DFT results

elemental silicon-II, substitutional arsenic dopant (AsSi), 1 out of 32
functional: revTPSS
average DOS within approximately ±0.4 eV of the Fermi level: 0.380 states/eV per atom

tetragonal cobalt disilicide [I4/mmm], at a (001) biaxial strain of -1.2%
functional: PBE
average DOS within approximately ±0.4 eV of the Fermi level: 0.356 states/eV per atom

TiTaAlC [P63mc], neutral Ti vacancy, 32-atom cell
functional: rev-vdW-DF2
average DOS within approximately ±0.4 eV of the Fermi level: 0.372 states/eV per atom

monoclinic Ta3CN2 [Cm]
functional: r2SCAN
average DOS within approximately ±0.4 eV of the Fermi level: 0.405 states/eV per atom

rhombohedral ordered Sn0.5Ge0.5 [R-3m]
functional: PBEsol
remark: doubtful
average DOS within approximately ±0.4 eV of the Fermi level: 0.068 states/eV per atom

tetragonal ScGaPN [I-4m2]
functional: PBE
remark: doubtful: the average over energy may be far from the value at the Fermi level itself, and can even change the other way
average DOS within approximately ±0.4 eV of the Fermi level: 0.207 states/eV per atom

Heusler MnFe2Al [Fm-3m]
functional: PBE
average DOS within approximately ±0.4 eV of the Fermi level: 0.853 states/eV per atom
spin polarisation near the Fermi level: 74.39 %
max. atomic spin moment m_s: 2.306 μ_B

rhombohedral PbInTe2 [R-3m], chlorine on the tellurium site (ClTe), 12.5% Cl-doped
functional: LDA
average DOS within approximately ±0.4 eV of the Fermi level: 0.390 states/eV per atom

tetragonal tin(II) oxide, aluminum on the tin site (AlSn), 1 out of 16
functional: PBE+D3(BJ)
average DOS within approximately ±0.4 eV of the Fermi level: 0.088 states/eV per atom

orthorhombic Ni3Co3P4 [Pmm2]
functional: LDA
remark: doubtful
average DOS within approximately ±0.4 eV of the Fermi level: 0.423 states/eV per atom

orthorhombic ordered Na0.5Li0.5AuGe [Imm2], neutral sodium vacancy (VNa), supercell size: 24 atoms
functional: r2SCAN
average DOS within approximately ±0.4 eV of the Fermi level: 0.301 states/eV per atom

monoclinic Mo2NbTi [C2/m], neutral interstitial carbon (C_i), supercell size: 32 atoms
functional: PBE
average DOS within approximately ±0.4 eV of the Fermi level: 0.937 states/eV per atom